Computed values

* C8H8BF2LiN2O4 (P21/m), (010) surface, ending in O (out of ON) over O, C, LiBF2, C, O, ON, C, 2 H, C, C, 2 H, 2 H, C, C, 2 H, C, ON, O, C, LiBF2, C, O, ON and C, from the bulk band edges: DFT-HSE06 E_vac − E_VBM 9.59 eV
* BaCu2SnSe4(011) (Ama2, no. 40), outermost layer Se, subsurface Ba2Se2, from the bulk band edges: r2SCAN+rVV10 E_vac − E_VBM 4.23 eV
* AgInTeSe (I212121), (101) surface, ending in Te over In, from the bulk band edges: DFT-HSE06 E_vac − E_VBM 5.68 eV
* K2PbCr2O8(0001) (R-3m, no. 166), outermost layer K, subsurface 3 O, from the bulk band edges: DFT-HSE06 E_vac − E_VBM 5.51 eV
* C18H10Cl8CuF4N2S2(001) (P-1, no. 2), outermost layer Cl (out of CCl), subsurface H, H (out of CH), CuC (out of CuC2), C (out of CH), N and C, from the bulk band edges: DFT-HSE06 E_vac − E_VBM 7.15 eV
* C4H4BrCsN2O3 (P21/c), (100) surface, ending in H over H and O, from the bulk band edges: r2SCAN+rVV10 E_vac − E_VBM 5.86 eV
* AgHg2GaS4(110) (I-42m, no. 121), outermost layer AgGaS2, subsurface S, from the bulk band edges: DFT-r2SCAN E_vac − E_VBM 5.84 eV
* elpasolite Cs2NaYCl6(110), outermost layer half a plane of Cl, subsurface Cs2NaYCl2, from the bulk band edges: DFT-HSE06 E_vac − E_VBM 8.31 eV
* CsFe3(SeO3)2F6(10-12) (P-3m1, no. 164), outermost layer F, subsurface O, from the bulk band edges: r2SCAN+U E_vac − E_VBM 7.94 eV
* pyrite-type SiN2(201), outermost layer N, subsurface N and 2 Si, from the bulk band edges: DFT-r2SCAN E_vac − E_VBM 6.92 eV
* Al2(SeO3)3 (P63/m), (11-22) surface, ending in O (out of SeO) over 2 O (out of 3 O), SeO, 2 Al (out of Al2SeO), SeO (out of Al2SeO), O (out of 3 O), Se (out of SeO) and 3 O, from the bulk band edges: DFT-HSE06 E_vac − E_VBM 7.91 eV
* TaWO5 (C2/c), (11-2) surface, ending in O over O, O and Ta2W2O4, from the bulk band edges: r2SCAN+U E_vac − E_VBM 6.91 eV
* krauskopfite (BaSi2O4(OH)2·2H2O), (001) surface plane, outermost layer H (out of O3H), subsurface O (out of SiOH), H, SiH (out of SiOH), H, 3 O (out of O3H) and BaO, from the bulk band edges: DFT-r2SCAN E_vac − E_VBM 7.22 eV
* Ba2CaWN4(001) (Fddd, no. 70), outermost layer Ba, subsurface Ca, from the bulk band edges: DFT-r2SCAN E_vac − E_VBM 2.78 eV
* C12H36AgBiI12N4(-111) (P-1, no. 2), outermost layer H (out of C2NH), subsurface half a plane of C2H6I2, H, H, HI, C2N (out of C2NH) and C, from the bulk band edges: r2SCAN+rVV10 E_vac − E_VBM 5.32 eV
* MgNb2O6 (Pbcn), (100) surface, ending in half a plane of Mg over O, from the bulk band edges: DFT-r2SCAN E_vac − E_VBM 5.52 eV